With r²SCAN, we obtain for an O atom (bonded to 2 In, 1 Ga and 1 Zn; 3.47 Å from the defect) at interstitial H (charge +1; as a hydroxyl; nearest metals Zn at 2.2 Å, Ga at 2.3 Å, In at 2.4 Å, In at 2.6 Å and Zn at 2.7 Å) in amorphous form of InGaZnO4 (remark: such values missed their lab check; a learned potential made the glass) a ¹⁷O QCC (C_Q) of -1.66 MHz and a quadrupole asymmetry parameter η of 0.59.